First-principles data

With PET-OMAD-S (machine-learned potential), we obtain for neutral Y_{Ag} (site 1 of 3) in Ag9Bi2Y (space group C2/m, no. 12) (relative to the pure elements, supercell of 36 atoms) an energy of formation of -1.01 eV.

Calculations on a neutral F interstitial in Sn2PtSe6 (space group P-31m) (27-atom cell, from the pure elements) with r²SCAN+SOC (remark: doubtful: it includes the strain energy of another functional's geometry) yield an energy of formation of -0.80 eV.

With HSE06, we obtain for a neutral O interstitial in SnGe4SiN8 (space group F-43m) (28-atom cell, from the pure elements) (remark: doubtful: it includes the strain energy of another functional's geometry) an energy of formation of 0.61 eV.

With SOGGA, we obtain for neutral Va_{S} (site 3 of 4) in Cd2STe (space group R3m, no. 160) (relative to the pure elements, supercell of 48 atoms) (remark: doubtful: it includes the strain energy of another functional's geometry) an energy of formation of 2.73 eV.

Calculations on neutral Va_{La} (site 2 of 3) in I10La6Os (space group P-1, no. 2) (relative to the pure elements, supercell of 34 atoms) with PBEsol yield an energy of formation of 2.19 eV.

With MS-B86bl, we obtain for neutral Pt_{Se} (site 4 of 6) in Hf4PtSe6Te4 (space group P3m1, no. 156) (relative to the pure elements, supercell of 45 atoms) (remark: doubtful: it includes the strain energy of another functional's geometry) an energy of formation of 1.90 eV.

Calculations on neutral Cl_{Co} in a sheet of Cl3Co (32-atom supercell, Cl-rich conditions) with PBEsol yield an energy of formation of 1.90 eV.

Calculations on neutral Va_{S} in Bi2STe2 (space group P-1, no. 2) (relative to the pure elements, supercell of 30 atoms) with HSE06 (remark: doubtful: it includes the strain energy of another functional's geometry) yield an energy of formation of 1.20 eV.

Calculations on neutral Mg_{Pt} in GaMgPt2 (space group P4/mmm, no. 123) (relative to the pure elements, supercell of 32 atoms) with HSE06 (remark: doubtful: it includes the strain energy of another functional's geometry) yield an energy of formation of 1.80 eV.

With mBEEF, we obtain for neutral Va_{N} (site 1 of 6) in Ga3In2N6Sc (space group Cm, no. 8) (relative to the pure elements, supercell of 36 atoms) (remark: doubtful: it includes the strain energy of another functional's geometry) an energy of formation of 2.40 eV.

Calculations on neutral Si_{Ti} in C5Si3Ti2 (space group Imm2, no. 44) (relative to the pure elements, supercell of 50 atoms) with HSE06 (remark: doubtful: it includes the strain energy of another functional's geometry) yield an energy of formation of 0.22 eV.

With r²SCAN+rVV10, we obtain for neutral Va_{Ni} (site 3 of 3) in BiIn2Ni8 (space group P4/mmm, no. 123) (relative to the pure elements, supercell of 44 atoms) an energy of formation of 0.45 eV.

Calculations on a neutral Ga vacancy (6-fold site) in Mg2Ga3AlO8 (space group C2/m) (28-atom cell, from the pure elements) with MACE-MPA-0+D3(BJ) (machine-learned potential) yield an energy of formation of 9.13 eV.

With HSE06, we obtain for neutral Va_{Pd} in AlCaPdSi2 (space group I-4m2, no. 119) (relative to the pure elements, supercell of 45 atoms) (remark: doubtful: it includes the strain energy of another functional's geometry) an energy of formation of 2.67 eV.

Calculations on neutral Ga_{Y} in Ga3RhSi2Y3 (space group P31m, no. 157) (relative to the pure elements, supercell of 27 atoms) with vdW-DF3-opt1 (remark: doubtful: it includes the strain energy of another functional's geometry) yield an energy of formation of 2.47 eV.

Calculations on neutral Al_{Ti} (next to 2 Al and 10 Ti) in AlTi7 (space group Fm-3m, no. 225) (32-atom supercell, Ti-rich conditions) with PET-OMat-S (machine-learned potential) yield an energy of formation of -0.04 eV.

With PET-MAD-S 1.6+D3(BJ) (machine-learned potential), we obtain for neutral Va_{As} (site 1 of 2) in As2CdHg4I4 (space group P21, no. 4) (relative to the pure elements, supercell of 44 atoms) an energy of formation of 1.37 eV.

Calculations on neutral Se_{i} in GeP2Se3Y6 (space group P-1, no. 2) (relative to the pure elements, supercell of 36 atoms) with r2SCAN yield an energy of formation of 2.43 eV.

Calculations on neutral Ir_{Cu} in Ag3Co3CuIr (space group P-4m2, no. 115) (relative to the pure elements, supercell of 32 atoms) with PBEsol yield an energy of formation of 0.19 eV.

Calculations on neutral Va_{Mg} (site 1 of 3) in AlMg5Pt6 (space group Immm, no. 71) (relative to the pure elements, supercell of 24 atoms) with PBEsol yield an energy of formation of 2.31 eV.

With SG4, we obtain for a neutral Ir interstitial in Rh3IrGe4 (space group Pm) (32-atom cell, from the pure elements) (remark: doubtful: it includes the strain energy of another functional's geometry) an energy of formation of 1.88 eV.

Calculations on neutral Va_{Sc} in Ba3O9Sc2Ta (space group P-3m1, no. 164) (relative to the pure elements, supercell of 30 atoms) with MS-PBEl (remark: doubtful: it includes the strain energy of another functional's geometry) yield an energy of formation of 14.47 eV.

Calculations on neutral Va_{Ba} in Ba2Bi5Ga (space group I4mm, no. 107) (relative to the pure elements, supercell of 32 atoms) with LDA (remark: doubtful: it includes the strain energy of another functional's geometry) yield an energy of formation of 3.23 eV.

Calculations on a neutral H interstitial in Y2Pt4Ge3Si (space group P-4m2) (30-atom cell, from the pure elements) with PBEsol yield an energy of formation of 0.16 eV.